compound	symmetry	case	functional	result
α-quartz SiO2	P3121	+1.2% biaxial strain in the (0001) plane	PET-OMat-S (machine-learned potential)	energy relative to the unstrained cell 1.033 meV/atom; mean in-plane stress, positive in tension 1.040 GPa
fluorite-type nickel disilicide	-	biaxial ε_∥ = +1%, (111) plane	SevenNet-l3i5 (machine-learned potential)	energy relative to the unstrained cell 1.005 meV/atom; mean in-plane stress, positive in tension 1.231 GPa
As2Ga3Sb	Imm2	biaxial ε_∥ = -3%, (100) plane	MACE-MPA-0+D3(BJ) (machine-learned potential)	energy relative to the unstrained cell 17.76 meV/atom; mean in-plane stress, positive in tension -3.950 GPa
Ge3O8Sn	C2/m	biaxial ε_∥ = -0.5%, (001) plane	PBE	energy relative to the unstrained cell 0.603 meV/atom; mean in-plane stress, positive in tension -1.618 GPa
AlGaIn2N4	P3m1	biaxial ε_∥ = +0.5%, (0001) plane	PET-MAD-S 1.6 (machine-learned potential)	energy relative to the unstrained cell 0.663 meV/atom; mean in-plane stress, positive in tension 1.598 GPa
chalcopyrite zinc tin antimonide	-	+2.4% (001) biaxial strain, out-of-plane dimension fixed	SevenNet-0 (machine-learned potential)	energy relative to the unstrained cell 9.807 meV/atom; mean in-plane stress, positive in tension 1.884 GPa
As3In4P	P-43m	biaxial ε_∥ = +2.4%, (001) plane	PBE	energy relative to the unstrained cell 6.634 meV/atom; mean in-plane stress, positive in tension 1.563 GPa
CuAlI4	-	sheet, +0.5% biaxial strain in its plane	PBE	energy relative to the unstrained cell 0.289 meV/atom; mean in-plane stress, positive in tension 0.200 N/m
Al2As3Ga2Sb	Fmm2	[001], [010] shear strain component = +1.8%	PET-OMat-S (machine-learned potential)	energy relative to the unstrained cell 1.209 meV/atom; shear stress 0.844 GPa
Cs2CdPbBr6	P4/mmm	+1.5% biaxial strain in the (100) plane	PET-MAD-S 1.6 (machine-learned potential)	energy relative to the unstrained cell 2.696 meV/atom; mean in-plane stress, positive in tension 0.732 GPa
Cd2HgS2Se	P3m1	+1.6% (0001) biaxial strain, out-of-plane dimension fixed	PET-MAD-S 1.6 (machine-learned potential)	energy relative to the unstrained cell 4.968 meV/atom; mean in-plane stress, positive in tension 1.823 GPa
WSSe	-	sheet, -0.75% biaxial strain in its plane	GFN1-xTB (tight binding)	energy relative to the unstrained cell 1.414 meV/atom; mean in-plane stress, positive in tension -1.010 N/m
HfPSbW	Imm2	biaxial ε_∥ = +2.4%, (001) plane	PET-MAD-S 1.6 (machine-learned potential)	energy relative to the unstrained cell 17.53 meV/atom; mean in-plane stress, positive in tension 6.043 GPa
MoS3SeW	P3m1	biaxial ε_∥ = -0.75%, (0001) plane	PBE+D3(BJ)	energy relative to the unstrained cell 1.973 meV/atom; mean in-plane stress, positive in tension -2.147 GPa
Co3Fe2Pt	Cmmm	biaxial ε_∥ = -3%, (001) plane	PET-OMat-S (machine-learned potential)	energy relative to the unstrained cell 2.541 meV/atom; mean in-plane stress, positive in tension -0.069 GPa
Ag2S6TeV3	P-62m	under uniaxial strain of -2.4% in the [1-100] direction	PET-OMat-S (machine-learned potential)	energy relative to the unstrained cell 3.930 meV/atom; uniaxial stress, positive in tension -2.923 GPa
C2N4Nb3W3	Cm	biaxial ε_∥ = +0.75%, (001) plane	SevenNet-0 (machine-learned potential)	energy relative to the unstrained cell 0.953 meV/atom; mean in-plane stress, positive in tension 1.939 GPa
AlGa3N4	P3m1	biaxial ε_∥ = +1.2%, (10-10) plane	PET-OMat-S (machine-learned potential)	energy relative to the unstrained cell 3.792 meV/atom; mean in-plane stress, positive in tension 4.381 GPa
CuAu-ordered AlGaN2	P-4m2	biaxial ε_∥ = +1.5%, (110) plane	PET-OMat-S (machine-learned potential)	energy relative to the unstrained cell 4.271 meV/atom; mean in-plane stress, positive in tension 3.969 GPa
Hf2NbO8Zr	Pmm2	under uniaxial strain of +1.5% in the [100] direction	SevenNet-l3i5 (machine-learned potential)	energy relative to the unstrained cell 1.493 meV/atom; uniaxial stress, positive in tension 2.796 GPa
tin carbide	P63mc	under uniaxial strain of -3% in the [1-100] direction	PET-OMat-S (machine-learned potential)	energy relative to the unstrained cell 10.66 meV/atom; uniaxial stress, positive in tension -6.931 GPa
S2SeZn3	P3m1	biaxial ε_∥ = +4.5%, (0001) plane	Stillinger-Weber (force field)	energy relative to the unstrained cell 34.41 meV/atom; mean in-plane stress, positive in tension 5.894 GPa
rock-salt RbBr	Fm-3m	-3% uniaxial strain along [001], other dimensions held	PBEsol	energy relative to the unstrained cell 4.345 meV/atom; uniaxial stress, positive in tension -1.244 GPa
Br3Cs2I3Sn	Fmm2	biaxial ε_∥ = -1.2%, (100) plane	PBE	energy relative to the unstrained cell 0.430 meV/atom; mean in-plane stress, positive in tension -0.134 GPa